DFT results

With RPBE//r2SCAN+rVV10, we obtain for the reaction AsH3(g) + Cl* → AsH2* + HCl(g) (exchange with a surface group; the two bonds swap partners) at a surface Si atom on Cl:Si(001)-2×1 (slab area 2.36 nm² per cell) (remark: not checked against measurements; includes a rearrangement after desorption) a desorption energy of the gaseous product of -0.98 eV.
With RPBE//r2SCAN+rVV10, we obtain for the etch step (*O)3SiF + HF(g) + H2O(g) → (*O)2SiF2 + *OH + H2O(g) (HF breaking the Si-O back bond, with H2O as the proton's relay) on α-cristobalite SiO2(101) with 4.9 F per nm² (1.63 nm² cell) (remark: not checked against measurements; a better way to the gas may need less) a desorption energy of the gaseous product of 0.26 eV.
With RPBE//r2SCAN+rVV10, we obtain for the reaction H* + H* → H2(g) (recombinative desorption) at neighbouring atoms of two dimers in one row (Si-H and Si-H) on Si-terminated Ge(001)-(2×1), clean apart from the reaction site, with Si as the top atomic layer (periodic surface cell, 2.56 nm²) (remark: not checked against measurements; a bare dimer is flat rather than buckled in some state; a state with two lone dangling bonds may have a lower, spin-polarized form; includes a rearrangement after desorption) a desorption energy of the gaseous product of -0.49 eV.